Computed values

- cubic Li₃Ag (space group #225), (110) facet, 11.3 Å film: DFT (PBEsol) surface energy 0.66 J/m²
- tetragonal In₂GaP₃ (space group #119), (100) facet, 6.1 Å film: PET-OMat-S (machine-learned potential) surface energy 0.65 J/m²
- monoclinic ordered In₀.₅Ga₀.₅Sb (space group #8), (010) facet, 14.1 Å film: AM05 (remark: doubtful: it includes the strain energy of another functional's geometry) surface energy 0.41 J/m²
- rock-salt niobium monocarbide (space group #225), (001) facet, 6.7 Å film: r2SCAN meta-GGA surface energy 1.55 J/m² [experimental value: NbC (Fm-3m): mean surface energy 2.35 J/m²]
- anatase-type ZrO2 (space group I41/amd), (001) surface, 5.3 Å film: optB88-vdW surface energy 1.35 J/m² [experimental value: ZrO2 (monoclinic, P21/c): mean surface energy 1.9 J/m² (surface enthalpy, derived from experimental data)]
- orthorhombic W₂MoSi₆ (space group #21), (001) facet, 6.6 Å film: DFT (PBEsol) surface energy 2.33 J/m²
- orthorhombic auric sulfide (space group #43), (010) facet, 10.8 Å film: PBE+D3 (remark: doubtful: it includes the strain energy of another functional's geometry) surface energy 0.74 J/m²
- 4H-silver, (0001) facet, 12.1 Å film: SCC-DFTB (tight binding) surface energy 1.07 J/m² [experimental value: Ag (Fm-3m): mean surface energy 1.14 J/m² (crystal-vapour)]
- monoclinic lead sesquioxide (space group #14), (010) facet, 5.8 Å film: DFT-LDA (remark: doubtful: it includes the strain energy of another functional's geometry) surface energy 0.73 J/m²
- tetragonal La₃PTe₂ (space group #139), (110) facet, 9.5 Å film: DFT (PBEsol) surface energy 0.51 J/m²
- hexagonal chromium disilicide, (0001) facet, 8.4 Å film: r2SCAN meta-GGA surface energy 2.00 J/m²
- CoNiSi4 (space group R-3m), (11-20) surface, 5.7 Å film: DFT (PBEsol) surface energy 1.85 J/m²
- hexagonal tungsten disilicide, (112̄0) facet, 7.6 Å film: optB88-vdW (remark: doubtful: it includes the strain energy of another functional's geometry) surface energy 1.99 J/m²
- MoC (space group F-43m), (110) surface, 6.6 Å film: DFT (PBE) (remark: doubtful: it includes the strain energy of another functional's geometry) surface energy 1.63 J/m²
- W3Ge2Si4 (space group C2/m), (010) surface, 4.6 Å film: SCAN (remark: doubtful: it includes the strain energy of another functional's geometry) surface energy 2.17 J/m²
- rhombohedral CoNiGe₂Si₂ (space group #160), (112̄0) facet, 3.9 Å film: DFT (PBEsol) surface energy 1.39 J/m²